With SCAN, we obtain for Sn5PbSi4Ge2 [P1, #1] (remark: doubtful: it includes the strain energy of another functional's geometry) an alloy formation enthalpy from the Imm2 parent compounds Sn3Si2Ge and Pb3Si2Ge of 9.274 meV per atom.